Calculated properties

formula  symmetry  case  method  remark  distance from the Ir atom to its nearest neighbour, Sb (charge -2) [Å]  displacement of the Ir atom from the lattice site (charge -2) [Å]
AlSb (aluminum antimonide)  F-43m  Ir-for-Al substitution  r2SCAN+rVV10  this charge state isn't settled  2.55  0.22